First-principles data

formula; space group; system; functional; remark; result; lab value
chalcopyrite zinc tin arsenide; -; Ni_Zn defect, 1 out of 8; r2SCAN+rVV10; doubtful: the moment doesn't fit the electron count, so bands are partly filled on this k-mesh; calculated energy of the lowest unoccupied state relative to the highest occupied state 0.000 eV; -
Pd2CuIn; P4/mmm; Co_Cu defect, 1 out of 8; HSE12s; doubtful: the cell isn't fully relaxed; "DOS near EF (about ±0.4 eV) 0.215 states/eV per atom; spin polarisation near the Fermi level -2.04 %; net magnetic moment of the simulation cell (spin only) 2.02 μ_B; maximum site-projected spin moment 2.097 μ_B"; -
La3Zn2Ga; Cmmm; neutral V_Ga defect, supercell size: 24 atoms; PBEsol; -; DOS near EF (about ±0.4 eV) 0.971 states/eV per atom; -
Zn2SbNi3O8; R-3m; Ga_Zn defect, 1 out of 4; PBEsol; not the ground state; energy of substitution -0.55 eV; -
TiCr2O6; P-31m; -; HSE06; -; maximum site-projected spin moment 1.987 μ_B; -
CaAgZnSi2; I-4m2; neutral Si_Zn defect, supercell size: 25 atoms; r2SCAN-L; -; DOS near EF (about ±0.4 eV) 0.212 states/eV per atom; -
zinc-blende gallium phosphide; F-43m; Ru_Ga defect, 1 out of 27; HSE06; doubtful; net magnetic moment of the simulation cell (spin only) 1 μ_B; -
(11-20) LiBaBi surface; P6_3/mmc; 7.5-Å-thick slab; mBEEF; -; conduction band minimum below the vacuum level 3.19 eV; -
ZrCoBC; -; (100)-oriented slab, thickness t ≈ 10 Å (ordered-cell indices), Mn substitution at the outermost Co sites; r2SCAN; -; WF 4.17 eV; -
CrN; I4/mmm; Ni substituting for Cr, 1 in 16; r2SCAN; -; "unit-cell parameter a 2.936 Å; lattice constant c 4.133 Å; average nearest-neighbor distance at the 6-coordinate dopant site 2.090 Å; change in average atomic volume -0.443 %"; -
Ag3SnSe3; R-3; neutral Ag-on-Sn antisite, 28-atom cell, from the pure elements; SevenNet-0 (machine-learned potential); -; formation energy E_f 1.39 eV; -
Cs2ThI6; Fm-3m; -; PBEsol; -; CBM effective mass 0.94 m₀; -
VO2 (vanadium dioxide); I4/m; (1 0 0) surface, 5.0-Å-thick slab; r2SCAN; -; calculated band gap Eg 0.00 eV; bulk VO2 (phase not stated): band gap = 0.6 eV (insulating phase)
K2Mo3As3; P-6m2; neutral Mo_i defect, 32-atom cell, chemical potentials of the pure elements; PBEsol; -; formation energy E_f 2.55 eV; -
CaPbMoO5; Imm2; -; rev-vdW-DF2; -; "threshold energy for strong absorption (10 per micrometer) 2.659 eV; reflectance at 589 nm 18.07 %; real refractive index (589 nm) 2.479; imaginary refractive index (589 nm) 0.000; real refractive index (193 nm) 2.329; imaginary refractive index (193 nm) 1.462"; -
(0001) TiW3 surface; R-3m; 5.5-Å-thick slab; r2SCAN+rVV10+SOC; -; specific surface energy 3.87 J m-2; -
(10-11) Fe4Co3 surface; R-3m; 10.1-Å-thick slab; BEEF-vdW; -; "DOS near EF (about ±0.2 eV) 0.719 states/eV per atom; spin polarisation near the Fermi level -57.37 %; maximum site-projected spin moment 2.947 μ_B"; -
Zr3TiPd12; P-3m1; -; SevenNet-l3i5 (machine-learned potential); -; formation enthalpy -0.76 eV per atom; -
La3In4Ge; I4/mcm; -; r2SCAN+SOC; doubtful: the cell's symmetry or starting geometry may have kept it from a lower structure; DOS near EF (about ±0.4 eV) 0.613 states/eV per atom; -
Ti4Pt3NiGe4; Amm2; Sb substituting for Ge (next to 4 Pt), 1 in 8; HSE06; -; "calculated maximum gap around the Fermi energy 0.853 eV; calculated energy of the lowest unoccupied state relative to the highest occupied state 0.000 eV"; -
BaCuSi; P4/nmm; neutral Si vacancy, 24-atom cell, from the pure elements; HSE06; doubtful: it includes the strain energy of another functional's geometry; formation energy E_f 0.98 eV; -
TiCo4Pt; F-43m; Ni_Co defect, 1 out of 16; r2SCAN; doubtful; "DOS near EF (about ±0.4 eV) 1.009 states/eV per atom; spin polarisation near the Fermi level -55.70 %; net magnetic moment of the simulation cell (spin only) 24.2 μ_B; maximum site-projected spin moment 1.891 μ_B"; -
InGa3Al4As8; Pm; neutral V_As defect (site 6 of 8), supercell size: 64 atoms; r2SCAN+D4; -; "net magnetic moment of the simulation cell (spin only) 0.999 μ_B; maximum site-projected spin moment 0.121 μ_B"; -
FrLiMgTe2; I-4m2; neutral Mg_Li defect, 25-atom cell, chemical potentials of the pure elements; PBEsol; -; formation energy E_f 1.74 eV; -
Sr2CaLaIr; P4/mmm; neutral V_Sr defect, supercell size: 30 atoms; r2SCAN+SOC; -; DOS near EF (about ±0.4 eV) 0.857 states/eV per atom; -
Mg3Cd2HgS6; Cm; neutral V_Mg defect (site 2 of 3), 36-atom cell, chemical potentials of the pure elements; r2SCAN; -; formation energy E_f 6.30 eV; -
Ta2W9Mo; -; (10-10) film, about 8 Å thick ({211} on the underlying cubic axes), with Re for the outermost W; HSE12s; -; calculated band gap Eg 0.00 eV; -
(0 0 1) Pt5Ni7 surface; C2/m; 11.0-Å-thick slab; r2SCAN; doubtful; WF 5.04 eV; -
Ni4GeSi3; Pmn21; (100) surface, 8.3 Å film; HISS; -; calculated band gap Eg 0.00 eV; -
VPd; Pnma; -; PBEsol; -; calculated band gap Eg 0.00 eV; -
Hf3Ti2In3; P6_3/mcm; -; rev-vdW-DF2; -; DOS near EF (about ±0.4 eV) 1.052 states/eV per atom; -
Hf4ZrSe10; C2/m; 2D sheet, 2-layer-thick film; HSE06+D3; -; cleavage energy Ecl 0.26 J m-2; -